MoB6O12 in R-3 / r2SCAN+rVV10 / net magnetic moment μ 0.0 μB/atom
KNbSi3O9 in P-6c2, no. 188 / r²SCAN / net magnetic moment μ 0.0 μB/atom
Pt4HgSn7 in P-43m, no. 215 / r²SCAN / net magnetic moment μ 0.0 μB/atom
CeZr5C4N2 in P21/m / GGA-PBEsol / net magnetic moment μ 0.0 μB/atom
YAlTe in P-3m1, no. 164 / r²SCAN / net magnetic moment μ 0.0 μB/atom
Ge4As2Te in R-3m, no. 166 / r2SCAN+D4 / net magnetic moment μ 0.0 μB/atom
Na5TlC12(BH4)2 in P-3m1, no. 164 / r2SCAN+rVV10 / net magnetic moment μ 0.0 μB/atom
Ni2CuAl in Fm-3m / r²SCAN (remark: the magnetic order is undecided) / net magnetic moment μ 0.1 μB/atom